First-principles data

| Compound | Space group | Case | Theory | Remark | Result |
|---|---|---|---|---|---|
| (10-10) surface of AlN with one OH group on each outermost aluminum atom and one hydrogen atom on each outermost nitrogen atom | - | reaction O-H* + ZnEt2 → O-ZnEt* + C2H6 (first ligand exchange), 0.93 nm² cell | r2SCAN+rVV10 | charges from the smooth valence density | transition-state Bader charge of the reacting hydrogen atom 0.43 e; transition-state Bader charge of the reacting zinc atom 0.99 e; transition-state Bader charge of the reacting carbon atom -0.25 e |
| the reaction Ir(PF3)* → Ir* + PF3* on Si-terminated IrSi(011) (axes b < a < c) precovered with 10.2 P per nm² | - | 1.57 nm² cell | harmonic transition-state theory on RPBE//rev-vdW-DF2 | the surface itself rearranges; the layer rearranges into a higher form than its reference, and a lower one may exist; an adsorbed state may be short-lived | log10 k_b (s⁻¹ per site, unit coverages) at 300 °C 13.1 |
| N-covered Nb(110) at a coverage of 3.3 N atoms/nm², starting from the clean surface | - | 0.92 nm² cell | r2SCAN+rVV10 | - | broken back-bond count per simulation cell 0 |
| magnesium oxide (MgO) | Fm-3m | F_O-F_O associate, charge +1, spin 1/2, about D2h symmetry, nucleus: O with 6 Mg at 2.10 Å, 4.77 Å from the atom with the most spin, mean of 2 alike | HSE06 | this charge is never the stable one | p-projected spin magnetization within the atom's PAW sphere 0.001 electrons |